First-principles data

Q: What does RPBE give for Ag4Pb2SiGeS8 (C2, no. 5) (remark: doubtful: it includes the strain energy of another functional's geometry)?
A: The energy of mixing from Ag2PbGeS4 and Ag2PbSiS4 in the Aem2 structure is -0.558 meV/atom.